First-principles data

When gaseous PO2Br (name: bromodioxophosphorus) is calculated with binary-encounter-Bethe (BEB) theory on Hartree-Fock orbitals with an ωB97M-V threshold (remark: not checked against measurements), the total electron impact ionisation cross-section at 12 eV is 0.00173 Å², the total electron impact ionisation cross-section at 15 eV is 0.473 Å², the total electron impact ionisation cross-section at 20 eV is 2.08 Å², the total electron impact ionisation cross-section at 30 eV is 4.76 Å², the total electron impact ionisation cross-section at 50 eV is 7.22 Å² and the total electron impact ionisation cross-section at 70 eV is 7.95 Å².
When gaseous B(CF3) (name: (trifluoromethyl)boron) is calculated with binary-encounter-Bethe (BEB) theory on Hartree-Fock orbitals with an ωB97M-V threshold (remark: not checked against measurements), the total electron impact ionisation cross-section at 12 eV is 0.199 Å², the total electron impact ionisation cross-section at 15 eV is 0.563 Å², the total electron impact ionisation cross-section at 20 eV is 1.17 Å², the total electron impact ionisation cross-section at 30 eV is 2.86 Å², the total electron impact ionisation cross-section at 50 eV is 4.81 Å² and the total electron impact ionisation cross-section at 70 eV is 5.61 Å².
When gaseous HfCl3(O2CH) (name: trichloro(formato)hafnium) is calculated with binary-encounter-Bethe (BEB) theory on Hartree-Fock orbitals with an ωB97M-V threshold (remark: not checked against measurements; Hartree-Fock's electronic state may differ from DFT's), the total electron impact ionisation cross-section at 12 eV is 0.0491 Å², the total electron impact ionisation cross-section at 15 eV is 1.24 Å², the total electron impact ionisation cross-section at 20 eV is 4.88 Å², the total electron impact ionisation cross-section at 30 eV is 10.1 Å², the total electron impact ionisation cross-section at 50 eV is 14.7 Å² and the total electron impact ionisation cross-section at 70 eV is 16.0 Å².
When gaseous SiMeBr3 (name: tribromo(methyl)silane) is calculated with binary-encounter-Bethe (BEB) theory on Hartree-Fock orbitals with an ωB97M-V threshold (remark: not checked against measurements), the total electron impact ionisation cross-section at 12 eV is 0.363 Å², the total electron impact ionisation cross-section at 15 eV is 2.65 Å², the total electron impact ionisation cross-section at 20 eV is 6.97 Å², the total electron impact ionisation cross-section at 30 eV is 12.4 Å², the total electron impact ionisation cross-section at 50 eV is 16.4 Å² and the total electron impact ionisation cross-section at 70 eV is 16.8 Å².
We ran binary-encounter-Bethe (BEB) theory on Hartree-Fock orbitals with an ωB97M-V threshold on gaseous RuF2 (name: ruthenium difluoride) (remark: not checked against measurements; Hartree-Fock's electronic state may differ from DFT's) and found that its total electron impact ionisation cross-section at 12 eV is 0.0553 Å², its total electron impact ionisation cross-section at 15 eV is 0.264 Å², its total electron impact ionisation cross-section at 20 eV is 1.27 Å², its total electron impact ionisation cross-section at 30 eV is 3.22 Å², its total electron impact ionisation cross-section at 50 eV is 5.15 Å² and its total electron impact ionisation cross-section at 70 eV is 5.92 Å².
We ran binary-encounter-Bethe (BEB) theory on Hartree-Fock orbitals with an ωB97M-V threshold on gaseous InBr3(CO) (name: tribromo(carbonyl)indium) (remark: not checked against measurements) and found that its total electron impact ionisation cross-section at 12 eV is 0.728 Å², its total electron impact ionisation cross-section at 15 eV is 3.51 Å², its total electron impact ionisation cross-section at 20 eV is 7.73 Å², its total electron impact ionisation cross-section at 30 eV is 13.0 Å², its total electron impact ionisation cross-section at 50 eV is 17.0 Å² and its total electron impact ionisation cross-section at 70 eV is 17.6 Å².
When gaseous HfF4(OMe2) (name: (dimethyl ether)tetrafluorohafnium) is calculated with binary-encounter-Bethe (BEB) theory on Hartree-Fock orbitals with an ωB97M-V threshold (remark: not checked against measurements; Hartree-Fock's electronic state may differ from DFT's), the total electron impact ionisation cross-section at 12 eV is 0.0156 Å², the total electron impact ionisation cross-section at 15 eV is 0.220 Å², the total electron impact ionisation cross-section at 20 eV is 1.79 Å², the total electron impact ionisation cross-section at 30 eV is 6.04 Å², the total electron impact ionisation cross-section at 50 eV is 10.6 Å² and the total electron impact ionisation cross-section at 70 eV is 12.4 Å².
When gaseous WO2F (name: fluorodioxotungsten) is calculated with binary-encounter-Bethe (BEB) theory on Hartree-Fock orbitals with an ωB97M-V threshold (remark: not checked against measurements; Hartree-Fock's electronic state may differ from DFT's), the total electron impact ionisation cross-section at 12 eV is 0.0851 Å², the total electron impact ionisation cross-section at 15 eV is 0.363 Å², the total electron impact ionisation cross-section at 20 eV is 1.53 Å², the total electron impact ionisation cross-section at 30 eV is 3.79 Å², the total electron impact ionisation cross-section at 50 eV is 6.00 Å² and the total electron impact ionisation cross-section at 70 eV is 6.85 Å².
When gaseous OsO2 (name: osmium dioxide) is calculated with binary-encounter-Bethe (BEB) theory on Hartree-Fock orbitals with an ωB97M-V threshold (remark: not checked against measurements; Hartree-Fock's electronic state may differ from DFT's), the total electron impact ionisation cross-section at 12 eV is 0.0952 Å², the total electron impact ionisation cross-section at 15 eV is 0.578 Å², the total electron impact ionisation cross-section at 20 eV is 1.91 Å², the total electron impact ionisation cross-section at 30 eV is 4.12 Å², the total electron impact ionisation cross-section at 50 eV is 6.13 Å² and the total electron impact ionisation cross-section at 70 eV is 6.78 Å².
When gaseous MoF2Cl4 (name: tetrachlorodifluoromolybdenum) is calculated with binary-encounter-Bethe (BEB) theory on Hartree-Fock orbitals with an ωB97M-V threshold (remark: not checked against measurements; Hartree-Fock's electronic state may differ from DFT's), the total electron impact ionisation cross-section at 12 eV is 0.0620 Å², the total electron impact ionisation cross-section at 15 eV is 1.06 Å², the total electron impact ionisation cross-section at 20 eV is 4.41 Å², the total electron impact ionisation cross-section at 30 eV is 9.89 Å², the total electron impact ionisation cross-section at 50 eV is 14.9 Å² and the total electron impact ionisation cross-section at 70 eV is 16.3 Å².
When gaseous SnCl3(O2CH) (name: trichloro(formato)tin) is calculated with binary-encounter-Bethe (BEB) theory on Hartree-Fock orbitals with an ωB97M-V threshold (remark: not checked against measurements), the total electron impact ionisation cross-section at 12 eV is 0.0296 Å², the total electron impact ionisation cross-section at 15 eV is 1.18 Å², the total electron impact ionisation cross-section at 20 eV is 4.64 Å², the total electron impact ionisation cross-section at 30 eV is 9.83 Å², the total electron impact ionisation cross-section at 50 eV is 14.4 Å² and the total electron impact ionisation cross-section at 70 eV is 15.6 Å².
We ran binary-encounter-Bethe (BEB) theory on Hartree-Fock orbitals with an ωB97M-V threshold on gaseous SnCl3(NH2) (name: amidotrichlorotin) (remark: not checked against measurements) and found that its total electron impact ionisation cross-section at 12 eV is 0.129 Å², its total electron impact ionisation cross-section at 15 eV is 1.41 Å², its total electron impact ionisation cross-section at 20 eV is 4.95 Å², its total electron impact ionisation cross-section at 30 eV is 9.77 Å², its total electron impact ionisation cross-section at 50 eV is 13.7 Å² and its total electron impact ionisation cross-section at 70 eV is 14.4 Å².